Calculated properties

When tetragonal (P42/nmc) ZrO2:Y with Y at a cation-site fraction of 12.5% and compensating V_O at an O-site fraction of 3.12% (in-plane cell vectors of the polar phase's (001) plane scaled by 0% biaxial strain, own orientation of lowest energy, one special quasi-random Zr28Y4O62 cell) is calculated with DFT-r2SCAN (remark: not checked against measurements; the tetragonal cell is distorted, and is tetragonal only on average), the mean optical permittivity is 4.87.